First-principles data

monoclinic HfO2 (P21/c), Pd on Hf's site, charge +1, spin 1/2, about C1 symmetry, nucleus: Hf with 7 O at 2.04 to 2.32 Å, 2.32 Å from the atom with the most spin by DD-PBE0 on HSE06 geometries → local spin population from Voronoi analysis -0.010 electrons
zinc-blende SiGe (F-43m), Pd on Si's site, an ordered alloy, charge -1, spin 1/2, about C1 symmetry, nucleus: Si with 4 Ge at 2.40 to 2.41 Å, 3.79 Å from the atom with the most spin by r²SCAN on HSE06 geometries (remark: not the lowest state that a search found; the ground state is unsure; sensitive to the k-mesh) → local spin population from Voronoi analysis 0.045 electrons
4H-silicon carbide, vanadium at the Si position adjacent to P at the C position, 4H polytype, charge 0, spin 1, on the quasi-cubic site of C and the quasi-cubic site of Si, about C3v symmetry, nucleus: Si with 3 C at 1.86 to 1.88 Å and 1 P at 2.15 Å, 3.72 Å from the atom with the most spin, mean of 3 alike by r²SCAN on HSE06 geometries → local spin population from Voronoi analysis 0.015 electrons
α-quartz SiO2 (P3221), Hf on Si's site next to Sn on Si's site, charge -1, spin 1/2, about C1 symmetry, nucleus: Si with 4 O at 1.59 to 1.64 Å, 3.03 Å from the atom with the most spin by PBEsol on HSE06 geometries (remark: a lower, rearranged state exists) → local spin population from Voronoi analysis 0.005 electrons
wurtzite AlN (P63mc), C on N's site next to Hf on Al's site, charge -1, spin 1/2, about Cs symmetry, nucleus: Hf with 1 C at 2.05 Å and 3 N at 2.06 to 2.14 Å, part of the defect and with the most spin by HSE06 hybrid DFT → local spin population from Voronoi analysis 0.277 electrons, s-orbital spin population in the atom's PAW sphere 0.003 electrons, site-projected net spin of p character (PAW sphere) 0.013 electrons, atomic d spin population ρ_d (PAW sphere) 0.154 electrons
bixbyite indium(III) oxide, Ir at the In position, charge +3, spin 3/2, on the In site with 6 O at a mean 2.18 Å, about S6 symmetry, nucleus: In with 6 O at 2.09 to 2.38 Å, 3.4 Å from the atom with the most spin, mean of 6 alike by DD-PBE0 on HSE06 geometries → local spin population from Voronoi analysis 0.007 electrons
diamond cubic silicon, substitutional Bi atom adjacent to a substitutional Au atom, charge -1, spin 1/2, about C1 symmetry, nucleus: Si with 4 Si at 2.36 to 2.37 Å, 5.93 Å from the atom with the most spin by PBEsol on HSE06 geometries → local spin population from Voronoi analysis 0.036 electrons
monoclinic zirconium dioxide (P2_1/c, No. 14), F interstitial defect adjacent to Nb at the Zr position, charge +1, spin 1/2, about C1 symmetry, nucleus: Nb with 7 O at 1.91 to 2.33 Å, part of the defect, 3.91 Å from the atom with the most spin by HSE06 hybrid DFT (remark: a lower, rearranged state exists) → local spin population from Voronoi analysis 0.000 electrons
wurtzite gallium nitride (P6_3mc, No. 186), Zn at the Ga position adjacent to Fe at the Ga position, charge -1, spin 5/2, about Cs symmetry, nucleus: N with 2 Ga at 1.91 Å, 1 Fe at 1.92 Å and 1 Zn at 2.03 Å, 1.92 Å from the atom with the most spin by r²SCAN on HSE06 geometries → local spin population from Voronoi analysis 0.228 electrons
antiferrodistortive STO, Ir at the Ti position, charge 0, spin 1/2, about C1 symmetry, nucleus: Ti with 6 O at 1.88 to 2.03 Å, 3.91 Å from the atom with the most spin, mean of 2 alike by HSE06 hybrid DFT (remark: some of the distortion may be the host's own) → local spin population from Voronoi analysis 0.001 electrons, atomic d spin population ρ_d (PAW sphere) 0.001 electrons
rutile tin dioxide (P4_2/mnm, No. 136), Cr at the Sn position, charge 0, spin 1, about D2h symmetry, nucleus: Sn with 6 O at 2.06 to 2.08 Å, 3.69 Å from the atom with the most spin, mean of 4 alike by DD-PBE0 on HSE06 geometries → local spin population from Voronoi analysis 0.001 electrons
C (Fd-3m), Al on C's site next to Be on C's site, charge 0, spin 1/2, about Cs symmetry, nucleus: Al with 6 C at 1.87 to 2.22 Å and 1 Be at 1.94 Å, part of the defect, 1.97 Å from the atom with the most spin by DD-PBE0 on HSE06 geometries → local spin population from Voronoi analysis 0.049 electrons
corundum (aluminum oxide), Mo interstitial defect, charge +1, spin 1/2, about Ci symmetry, nucleus: Mo with 6 O at 2.12 to 2.14 Å and 2 Al at 2.26 Å, part of the defect and with the most spin by HSE06 hybrid DFT → local spin population from Voronoi analysis 0.763 electrons, s-orbital spin population in the atom's PAW sphere 0.002 electrons, site-projected net spin of p character (PAW sphere) -0.001 electrons, atomic d spin population ρ_d (PAW sphere) 0.670 electrons, f-orbital spin population in the atom's PAW sphere 0.001 electrons
hafnon (hafnium silicate), P at the Si position adjacent to B at the Si position, charge +1, spin 1/2, about Cs symmetry, nucleus: Hf with 8 O at 2.09 to 2.36 Å, 2.36 Å from the atom with the most spin by r²SCAN on HSE06 geometries → local spin population from Voronoi analysis -0.010 electrons
hexagonal La2O3 (P-3m1), Zn on La's site, charge +1, spin 1, about Cs symmetry, nucleus: La with 7 O at 2.34 to 2.79 Å, 2.79 Å from the atom with the most spin, mean of 2 alike by HSE06 hybrid DFT (remark: a lower, rearranged state exists) → local spin population from Voronoi analysis -0.005 electrons, site-projected net spin of p character (PAW sphere) -0.001 electrons, atomic d spin population ρ_d (PAW sphere) -0.002 electrons
β-silicon nitride, vanadium at the Si position, charge 0, spin 1/2, about Cs symmetry, nucleus: Si with 4 N at 1.72 to 1.74 Å, 3.05 Å from the atom with the most spin, mean of 2 alike by DD-PBE0 on HSE06 geometries → local spin population from Voronoi analysis 0.005 electrons
zincblende gallium phosphide (F-43m, No. 216), Mg at the Ga position adjacent to Mg at the Ga position, charge -1, spin 1/2, about C2v symmetry, nucleus: P with 4 Ga at 2.36 to 2.37 Å, 7.71 Å from the atom with the most spin, mean of 2 alike by DD-PBE0 on HSE06 geometries (remark: probably depends on the cell's size) → local spin population from Voronoi analysis 0.025 electrons
cubic gallium arsenide, Pd at the Ga position, charge 0, spin 3/2, about Td symmetry, nucleus: Ga with 4 As at 2.45 Å, 8.01 Å from the atom with the most spin, mean of 12 alike by DD-PBE0 on HSE06 geometries (remark: the ground state is unsure) → local spin population from Voronoi analysis 0.007 electrons
diamond-cubic Ge (Fd-3m), Hg on Ge's site, at the measured lattice, charge 0, spin 1, about C3v symmetry, nucleus: Ge with 4 Ge at 2.43 to 2.46 Å, 3.99 Å from the atom with the most spin, mean of 3 alike by PBEsol on HSE06 geometries (remark: the ground state is unsure; probably depends on the cell's size; sensitive to the k-mesh) → local spin population from Voronoi analysis 0.016 electrons
HZO (Pc, No. 7), Ta at the Hf position adjacent to La at the Zr position, polar orthorhombic phase, Hf and Zr in alternate (001) planes, charge -1, spin 1/2, about C1 symmetry, nucleus: Zr with 7 O at 2.04 to 2.26 Å, 3.45 Å from the atom with the most spin by DD-PBE0 on HSE06 geometries → local spin population from Voronoi analysis 0.011 electrons